{"formula": "bare Si(100), with buckled dimers (p(2×2)) versus methylated amorphous SiO2 (a model of SiOCH), with 2.8 Si-CH3 and 1.4 OH per nm²", "case": "initial uptake of PCl3 with no inhibitor, at 10 Pa precursor", "xc": "transition-state theory on r²SCAN+rVV10 (no better than guessing on published processes)", "remark": "this method missed its lab check on sticking probabilities; first steps on ideal surfaces, not a film's selectivity; one patch of a glass that a learned potential made; the slab may have a lower form; this approach missed its lab check on selectivity; uptake on bare Si may be too high", "log10 S at 400 °C (S being the uptake rate on bare Si divided by that on SiOCH)": 11.9, "log10 S at 500 °C (S being the uptake rate on bare Si divided by that on SiOCH)": 10.9, "log10 S at 600 °C (S being the uptake rate on bare Si divided by that on SiOCH)": 10.1}